DFT results

TiPtCu2 (Cmcm) / DFT (LDA) / calculated E$_g$: 0.00 eV
Rb-Sr-Bi compound RbSrBi (P4/nmm) / DD-RSH-CAM / calculated E$_g$: 1.50 eV
Cu$_2$TeI$_6$ (R$\bar{3}$) / B3PW91 / calculated E$_g$: 2.24 eV
Al$_4$As$_3$Bi (Amm2), on the lattice of Ga4As3Bi / AM05 / calculated E$_g$: 0.15 eV
CoNi$_3$F$_4$Br$_4$ (Cm) / HISS (remark: not the ground state) / calculated E$_g$: 4.20 eV
rock-salt TlCl (Fm$\bar{3}$m) / GLLB-SC / calculated E$_g$: 4.06 eV [experimental value: TlCl (CsCl structure, Pm-3m): band gap = 3.25 eV (4.2 K, indirect, X6+ to R6-)]
SrSnN$_2$ (strontium tin nitride) (I$\bar{4}$2d) / hybrid DFT (HSE06) / calculated E$_g$: 2.18 eV
InGaO$_3$ (indium gallium oxide) (R3c), +1.5% biaxial strain in the (0001) plane, other dimensions held / PBE0 / calculated E$_g$: 3.85 eV [experimental value: unstrained InGaO3 (β-Ga2O3 type, C2/m): band gap = 3.3 eV (approximate)]
CsCaSb (cesium calcium antimonide) (P4/nmm) / optB88-vdW / calculated E$_g$: 1.69 eV
Pt5Tl (Cmmm) / hybrid DFT (HSE06) / calculated E$_g$: 0.00 eV
Mg$_2$MnI$_6$ (magnesium manganese iodide) (C2/m), on the lattice of Mg2CaI6 / DSH / calculated E$_g$: 4.85 eV
Ti2C (Fd-3m) / MS-PBEl / calculated E$_g$: 0.00 eV
As$_2$SSe$_2$ (R$\bar{3}$m) / PBE0-1/3 / calculated E$_g$: 1.64 eV [experimental value: As2SSe2 (amorphous): optical gap = 1.62 eV (298 K, glass; edge at 15% transmission, 0.178 cm thick (absorption about 8 cm-1), optical transmission)]
NbZrTa2N4 (Pmm2), on the lattice of HfZrTa2N4 / hybrid DFT (HSE06) / calculated E$_g$: 0.00 eV
Ta$_2$NbCN$_2$ (Pm) / DFT-PBEsol / calculated E$_g$: 0.00 eV
rock-salt ZnO (Fm$\bar{3}$m), +1.5% biaxial strain in the (110) plane, other dimensions held / DD-RSH-CAM / calculated E$_g$: 3.43 eV [experimental value: unstrained ZnO (hexagonal, P63mc): band gap = 3.3 eV]
KRbS (potassium rubidium sulfide) (P4$_2$/mmc) / GW (G0W0@HSE06) / calculated E$_g$: 3.94 eV
Cu$_2$HgSiSe$_4$ (I$\bar{4}$2m), -3% biaxial strain in the (001) plane / DFT (LDA) / calculated E$_g$: 0.00 eV
Ga$_6$Se$_5$S (P3m1) / HSE06+D3(BJ) / calculated E$_g$: 1.76 eV
CuAu-I GaAlAs$_2$, -1.5% biaxial strain in the (100) plane / GLLB-SC / calculated E$_g$: 1.62 eV
CrFeF$_6$ (chromium iron fluoride) (R$\bar{3}$) / hybrid DFT (HSE06) (remark: not the ground state) / calculated E$_g$: 3.84 eV
Ga$_2$AsBi (R3m) / HSE12 / calculated E$_g$: 0.00 eV
Sc$_2$O$_2$Se (P$\bar{3}$m1), -2% uniaxial strain along [0001] / hybrid DFT (HSE06) / calculated E$_g$: 2.33 eV
BeMg2ZnS4 (P-42m) / M06-SX / calculated E$_g$: 4.49 eV
K2SnNbO6 (Fm-3m) / HSE12s / calculated E$_g$: 0.00 eV
half-Heusler TiPdGe, -1.5% biaxial strain in the (110) plane / revPBE0 / calculated E$_g$: 1.56 eV
Al3P2Sb (I-4m2), -1% uniaxial strain along [001] / GW (G0W0@r2SCAN) / calculated E$_g$: 1.76 eV
Y2SeSCl2 (Pmm2) / DD-PBE0 / calculated E$_g$: 4.15 eV
Sc-Cu-In compound ScCuIn (F$\bar{4}$3m), on the lattice of ScZnIn / hybrid DFT (HSE06) / calculated E$_g$: 0.00 eV
LiTaO$_3$ (lithium tantalum oxide) (C2/m) / r2SCAN+D3(BJ)-ATM / calculated E$_g$: 4.13 eV [experimental value: LiTaO3 (R3c): band gap = 4.7 eV]
Sc$_3$GaN$_4$ (scandium gallium nitride) (Cmmm), -1% biaxial strain in the (010) plane / hybrid DFT (HSE06) / calculated E$_g$: 1.57 eV
ScInAl$_2$N$_4$ (scandium indium aluminum nitride) (P$\bar{4}$m2), at 5 GPa / vdW-DF-cx / calculated E$_g$: 2.16 eV